Computed values

## amorphous In-Zn oxide (In:Zn = 2:1), In atom (bonded to 6 O; 3.26 Å from the defect) at an O vacancy (charge 0; the missing O was bonded to 3 In; nearest metals In at 1.4 Å, In at 2.1 Å, In at 2.4 Å, In at 3.3 Å and In at 3.3 Å)
LAK on r2SCAN geometries results
remark: such values missed their lab check, which had only other elements; a learned potential made the glass
C_Q(¹¹⁵In): 178 MHz

## amorphous InGaZnO4 of low density (5.24 g/cm³), Zn atom (bonded to 4 O; to 3 O without the defect; 2.66 Å from the defect) at interstitial H (charge +1; as a hydroxyl; nearest metals Zn at 2.7 Å, Zn at 2.7 Å, Zn at 2.7 Å, Zn at 3.5 Å and In at 3.8 Å)
HSE06 on r2SCAN geometries results
remark: such values missed their lab check; a learned potential made the glass
⁶⁷Zn quadrupolar coupling constant C_Q: -45.1 MHz

## carbon [Fd-3m], interstitial sodium atom (Na_i), 1×10²⁰ cm⁻³ of defects in the +1 charge state, neglecting phonon-carrier scattering
PBEsol (partly with r2SCAN force constants) + T-matrix and Boltzmann transport results
remark: the same calculation in r2SCAN missed its lab check on dopants that give free carriers; from a small supercell, whose images affect the defect strongly
κ_lat at room temperature with boundary scattering (L = 20 nm): 55.7 W/mK
κ_lat at room temperature with boundary scattering (L = 100 nm): 127 W/mK
κ_lat at room temperature with boundary scattering (L = 1000 nm): 241 W/mK

## reaction Ru(EtCp)(dmpd)(g) + 14 HCOOH(g) → Ru(s) + 28 CO(g) + 24 H2(g), dmpd: 2,4-dimethylpentadienyl
optB88-vdW//rev-vdW-DF2 results
remark: this method missed its lab check, putting depositions too far uphill
reaction energy without zero-point or thermal corrections: 32.92 eV
free energy of reaction, ΔGr, at 200 °C and a partial pressure of 1 bar for each gas: 2.22 eV
free energy of reaction, ΔGr, at 300 °C and a partial pressure of 1 bar for each gas: -2.89 eV
free energy of reaction, ΔGr, at 400 °C and a partial pressure of 1 bar for each gas: -8.03 eV

## the gas-phase reaction Si2H6 + H2O → SiH3(OH) + SiH4
PBE0-D3(BJ) results
magnitude of the imaginary vibrational frequency at the first-order saddle point: 579 cm⁻¹
internuclear distance of the partially broken O-H bond in the activated complex: 1.060 angstrom
breaking Si-Si bond length in the transition state: 2.769 angstrom
d(Si-H) of the forming bond in the transition state: 2.100 angstrom
d(Si-O) of the forming bond in the transition state: 1.851 angstrom

## reaction Ti(N(CH3)2)3(NH3)(Cp)* → Ti(N(CH3)2)2(NH3)(Cp)* + N(CH3)2* on N/Ti-terminated TiN(100)
harmonic transition-state theory on r2SCAN+rVV10//rev-vdW-DF2 results
remark: the same calculation in rev-vdW-DF2 missed its lab check on barriers; only an estimate, as no saddle converged
base-10 logarithm of the forward reaction rate constant in s⁻¹ at 200 °C: 0.0
base-10 logarithm of the forward reaction rate constant in s⁻¹ at 300 °C: 2.4
base-10 logarithm of the forward reaction rate constant in s⁻¹ at 400 °C: 4.1
300 °C reverse rate constant per site at unit coverages, log10(k/s⁻¹): -3.5

## a free-standing (110) film of 8 cation layers cut from monoclinic (P21/c) Hf0.5Zr0.5O2, Hf and Zr in alternate planes, 2×1 cell, bare
r2SCAN+rVV10 results
remark: not checked against measurements
CN_eff (cation layer 7 from the higher-E_vac side): 6.5
CN_eff (cation layer 8 from the higher-E_vac side): 5.3

## alpha-quartz SiO2 [P3221], B on Si's site next to P on Si's site, charge +1, spin 1/2, about C1 symmetry, nucleus: Si with 4 O at 1.59 to 1.67 Å, 1.67 Å from the atom with the most spin
DD-PBE0 on HSE06 geometries results
atomic spin population (Voronoi partitioning): -0.004 electrons

## the gas-phase dissociation GaMe2(OCH2CF3)⁻ → GaMe(OCH2CF3)⁻ + CH3
ωB97M-V//ωB97X-D3(BJ) results
remark: not checked against measurements
ΔE of dissociation at 0 K: 1.67 eV

## CH3-covered Si/Ti-terminated Ti5Si3(0001), 1.44 nm² of surface per periodic cell
RPBE//rev-vdW-DF2 results
remark: not checked against measurements; the surface itself rearranges; its magnetic state may differ from rev-vdW-DF2's
integral adsorption energy per adsorbate at 11.8 nm⁻² (negative if bound): -0.80 eV

## R-stacked bilayer of trigonal prismatic MoS2 with the top-layer anions directly above the bottom-layer metal atoms, out-of-plane pressure of 2 GPa, stacking labeled bottom to top, anions in uppercase
r2SCAN+rVV10 results
remark: not checked against measurements
VBM at Γ relative to the vacuum level above: -5.596 eV
layer 1 contribution to the VBM (layers counted from the bottom): 46 %
layer 2 contribution to the VBM (layers counted from the bottom): 54 %
conduction band minimum at K relative to the top vacuum level: -4.485 eV
layer-resolved CBM weight (layer 1, numbered bottom to top): 100 %
layer-resolved CBM weight (layer 2, numbered bottom to top): 0.00 %

## the aqueous cleavage of the Si-N bond of Si(NHSiH3)2F-NHSiH3 (a cluster model of silicon nitride) by HF, 3 further explicit waters, etchant at 1 mol/L, associative path
r2SCAN-D4/SMD//B3LYP-D4 results
remark: this method missed its lab check; in ωB97M-V/SMD it lies below a neighboring minimum, so is no barrier from that side
ΔG(separated reactants → TS2) at 25 °C (H transfer): 14.1 kJ/mol